| Crystal | Symmetry | System | Method | Remark | Result |
|---|---|---|---|---|---|
| Ag6InSn | P4/mmm | -1% uniaxial strain along [001] | GGA-PBEsol | - | average Poisson strain 0.439 % |
| GeSiO4 | P21 | - | r²SCAN | doubtful: it includes the strain energy of another functional's geometry | ΔE_f -2.38 eV/atom |